[r2SCAN] Li9Sm3Hg4 [C2] (remark: 4f moments left out): magnetic moment per atom = 0.00 μ_B/atom
[PBE] NbSeCl [R3m]: magnetic moment per atom = 0.00 μ_B/atom
[r²SCAN+rVV10] CuGeSeI [P3m1]: magnetic moment per atom = 0.00 μ_B/atom
[HSE06] CdMg₂Sb₂ [No. 156]: magnetic moment per atom = 0.00 μ_B/atom
[r2SCAN] Cs₈Te₃ [No. 47]: magnetic moment per atom = 0.00 μ_B/atom
[r2SCAN] PrLiO₂ [No. 123] (remark: 4f moments left out): magnetic moment per atom = 0.00 μ_B/atom
[r2SCAN] BePt₂ [No. 63]: magnetic moment per atom = 0.00 μ_B/atom
[r²SCAN+rVV10] PdNaKC₂ [No. 164]: magnetic moment per atom = 0.00 μ_B/atom
[r2SCAN] PtMgSc [No. 62]: magnetic moment per atom = 0.00 μ_B/atom
[r2SCAN] SnHg₂F₆ [No. 2]: magnetic moment per atom = 0.00 μ_B/atom
[r2SCAN] K3Ba(C2)(CN)3 [Amm2]: magnetic moment per atom = 0.00 μ_B/atom
[HSE06] NbAgLu₂O₆ [No. 146]: magnetic moment per atom = 0.00 μ_B/atom
[PBE] NaGaTe2 [I4/mcm]: magnetic moment per atom = 0.00 μ_B/atom
[r²SCAN+U] MnPbCs₂Cl₆ [No. 225]: magnetic moment per atom = 0.00 μ_B/atom
[r2SCAN] LaBeSi [P63/mmc]: magnetic moment per atom = 0.20 μ_B/atom
[HSE06] HfI3 [C2/m]: magnetic moment per atom = 0.00 μ_B/atom
[r2SCAN] RhKCs₂F₆ [No. 225]: magnetic moment per atom = 0.00 μ_B/atom
[PBE] Mn₂Li₃GeP [No. 99]: magnetic moment per atom = 0.00 μ_B/atom
[r²SCAN+U] MnTe₆O₁₃ [No. 148]: magnetic moment per atom = 0.00 μ_B/atom
[r2SCAN] LuSbTe [No. 129]: magnetic moment per atom = 0.00 μ_B/atom
[r²SCAN+rVV10] potassium hexachloroniobate(V) [No. 149]: magnetic moment per atom = 0.00 μ_B/atom
[r2SCAN] AlZnSc₆N₂ [No. 225]: magnetic moment per atom = 0.00 μ_B/atom
[r2SCAN] ScFeMnO₄ [No. 115]: magnetic moment per atom = 0.00 μ_B/atom
[r2SCAN] Ir₃Os₃Th₂Si₄ [No. 191]: magnetic moment per atom = 0.00 μ_B/atom